compound & case & theory & remark & ¹⁷O C_Q [MHz] \\
\hline
low-density amorphous InGaZnO₄ (5.53 g/cm³) & O atom (bonded to 1 In and 2 Ga at 1.87 to 2.07 Å), defect-free quenched configuration #5 & LAK on r2SCAN geometries & such values missed their lab check; a learned potential made the glass & 4.84 \\